DFT results

r2SCAN gives ZnIrF7 (Imma) a density of 4.77 g/cm³, an energy above competing phases of -2 meV/atom and a cohesive energy of 3.60 eV/atom. HSEsol gives AgSbSe$_{4}$Sn$_{2}$ (Cmmm) a density of 6.62 g/cm³ and an energy above competing phases of 54 meV/atom. r2SCAN predicts that CdCuNaSe$_{2}$ (P3m1) has a density of 5.21 g/cm³, an energy above competing phases of 25 meV/atom and a cohesive energy of 2.96 eV/atom. r2SCAN+rVV10 gives Bi$_{3}$BrO$_{4}$ (P4/mmm) a density of 8.97 g/cm³, an energy above competing phases of -8 meV/atom and a cohesive energy of 3.92 eV/atom. PBE gives PdPrKO3 (C2/m) a density of 5.65 g/cm³ and an energy above competing phases of 10 meV/atom. r2SCAN predicts that LiBeAs (P4/nmm) has a density of 3.49 g/cm³, an energy above competing phases of -121 meV/atom and a cohesive energy of 3.33 eV/atom. In experiments on LiBeAs (P4/nmm), the density is 3.41 g/cm³ (ZrSiS type, single crystal). r2SCAN+rVV10 predicts that Cs3Li3As2 (R-3m) has a density of 3.55 g/cm³, an energy above competing phases of 24 meV/atom and a cohesive energy of 2.30 eV/atom. r2SCAN predicts that AlAsO4 (P3121) has a density of 3.34 g/cm³, an energy above competing phases of -91 meV/atom and a cohesive energy of 5.15 eV/atom. As measured, it has a density of 3.25 g/cm³. r2SCAN+U gives Co$_{2}$Mg$_{5}$O$_{7}$ (C2/m) a density of 4.42 g/cm³ and an energy above competing phases of 1 meV/atom. r2SCAN+rVV10 gives GdO(OH) (P63mc) a density of 7.17 g/cm³, an energy above competing phases of 160 meV/atom and a cohesive energy of 5.75 eV/atom. r2SCAN gives Be$_{15}$Hf$_{6}$Os$_{8}$ (Fm$\bar{3}$m) a density of 12.30 g/cm³, an energy above competing phases of 254 meV/atom, a cohesive energy of 5.81 eV/atom and a states at Fermi level of 0.65 per eV per atom. r2SCAN predicts that 2H-LiNbS2 (P63/mmc) has a density of 4.29 g/cm³, an energy above competing phases of -61 meV/atom and a cohesive energy of 4.98 eV/atom.